amorphous Ga₂O₃, Ga atom (bonded to 4 O; 3.25 Å from the defect) at an O vacancy holding one H (charge -1; as H on metal; the missing O was bonded to 3 Ga; nearest metals Ga at 1.3 Å, Ga at 1.8 Å, Ga at 2.5 Å, Ga at 3.0 Å and Ga at 3.1 Å) by r2SCAN (remark: not checked against measurements; a learned potential made the glass; metals trap two of the electrons, and in HSE06 such forms are almost never as stable as charge +1; without the cell's charged background, about 0.2 eV higher per unit of positive charge; with the core hole its sign may differ) => initial-state Ga 1s binding-energy shift (relative to its element's mean in the defect-free film) -0.01 eV, initial-state Ga 1s binding-energy shift (relative to the same atom without the defect) -0.03 eV